r²SCAN-D4//PBE0-D3(BJ) gives the gas-phase reaction Te(SH)2 → Te(SH) + SH (remark: not checked against measurements) a bond dissociation enthalpy at 298 K of 214.1 kJ/mol.
CCSD(T)//PBE0-D3(BJ) gives the gas-phase reaction SeCl(OH) → SeCl + OH (remark: not checked against measurements) a bond dissociation enthalpy at 298 K of 266.7 kJ/mol.
r²SCAN-D4//PBE0-D3(BJ) gives the gas-phase reaction IrCp(CO)(SMe2) → IrCp(CO) + Me2S (remark: not checked against measurements; a ground state's spin is unsure) a bond dissociation enthalpy at 298 K of 205.2 kJ/mol.
r²SCAN-D4//PBE0-D3(BJ) gives the gas-phase reaction HfCl4(OH2) → HfCl4 + H2O (remark: not checked against measurements) a bond dissociation enthalpy at 298 K of 60.9 kJ/mol.